HSE predicts that Ti8Co7Ir (I4/mmm) has a density of states within about 0.4 eV of the Fermi level of 0.394 states/eV per atom, a spin polarisation near the Fermi level of 59.63 % and a largest spin moment on one atom of 1.782 μB.

r²SCAN predicts that Zr on the Ta site (Zr_Ta) (site 1 of 3) in Nb2Ta3C2N3 (#156) (1 in every 12 substituted) has a density of states within about 0.4 eV of the Fermi level of 0.446 states/eV per atom.

HISS gives Al6Au2Pd (#12) a density of states within about 0.4 eV of the Fermi level of 0.272 states/eV per atom.

rVV10 predicts that a neutral Se-site vacancy (V_Se) (3-fold site) in Sb10Se3 (#166) (periodic cell with 52 atoms) has a density of states within about 0.4 eV of the Fermi level of 0.251 states/eV per atom.